Simulation summary

## amorphous InGaZnO4 generated with a cooling rate of 3 K/ps, Ga atom (with a share of the trapped electrons; neighbours O at 1.87, 1.87 and 1.98 Å; nearest metal In at 2.60 Å; 1.51 Å from the defect) at an O vacancy holding one H (charge -1; as H on metal; the missing O was bonded to 2 In and 1 Ga; nearest metals Ga at 1.5 Å, In at 1.8 Å, In at 2.3 Å, Zn at 3.1 Å and Zn at 3.2 Å)
r2SCAN ΔSCF results
remark: not checked against measurements; a learned potential made the glass; it may ionize in a larger cell; metals trap two of the electrons, and in HSE06 such forms are almost never as stable as charge +1; without the cell's charged background, about 0.2 eV higher per unit of positive charge
ΔE_B(Ga 2p) with respect to the pristine-film Ga average: -0.56 eV

## amorphous Ga2O3 (a-Ga2O3), Ga atom (neighbours O at 1.86, 1.88, 1.89, 1.93 and 2.06 Å; nearest metal Ga at 2.88 Å), sample 2, generated by quenching, no defect introduced
LAK ΔSCF on r2SCAN geometries results
remark: not checked against measurements; a learned potential made the glass
ΔE_B(Ga 2p) with respect to the pristine-film Ga average: -0.21 eV